Calculated properties

## a-In–Ga–Zn–O with cation ratio In:Ga:Zn = 2:1:1, O atom (bonded to 3 In; 2.76 Å from the defect) at interstitial H (charge -1; as a hydroxyl; nearest metals In at 2.6 Å, Zn at 2.6 Å, In at 2.6 Å, In at 2.6 Å and Zn at 2.7 Å)
LAK on r2SCAN geometries results
remark: such values missed their lab check; a learned potential made the glass; it may ionize in a larger cell; metals trap two of the electrons, and in HSE06 such forms are almost never as stable as charge +1
quadrupole coupling C_Q of ¹⁷O: 5.60 MHz